Computed values

With GGA-PBE, we obtain for a 2D form of ordered Sb2Se1.5Te0.25S1.25 (remark: doubtful: it includes the strain energy of another functional's geometry) a ΔE_mix vs. isostructural 2D Sb4Se3Te3 and 2D Sb4Se3S3 of 6.072 meV atom⁻¹.
With PBE+D3(BJ), we obtain for a 2D form of Sb2SSeTe [No. 11] (1L nanosheet) a conduction-band effective mass of 0.14 m_0.
With GGA-PBE, we obtain for NaBaInGa2P4 [No. 111] (remark: doubtful) a density of states N(E) averaged over approximately E_F ± 0.4 eV of 0.124 states/eV per atom.
With PBEsol+D3, we obtain for the (010) facet of LiInF4 [No. 60] (t_film = 11.7 Å) (remark: doubtful: it includes the strain energy of another functional's geometry) a surface energy of 0.80 J/m².
With SevenNet-l3i5 (machine-learned potential), we obtain for the (001) surface of Hf3Co2Ge3 [Cmcm] (19.7 Å film) a surface energy of 1.36 J/m².
Calculations on Ga replacing Ge in ordered TiSi0.5Ge0.5 [No. 47] (1 out of 8) with GGA-PBEsol yield a density of states N(E) averaged over approximately E_F ± 0.4 eV of 0.627 states/eV per atom.
With GGA-PBEsol, we obtain for AsP [R3m] a unit-cell edge length a of 3.640 Å, a cell parameter along the c axis of 9.560 Å, a density of 4.810 g cm⁻³, an average nearest-neighbor distance of 2.434 Å and an average distance between P and its 3 nearest neighbours of 2.434 Å.
Calculations on the (110) facet of Rb2KScH6 [No. 225] (t_film = 13.0 Å) with GGA-PBE yield a geometric slab thickness excluding atomic radii of 11.77 Å and a shortest interatomic distance of 1.950 Å.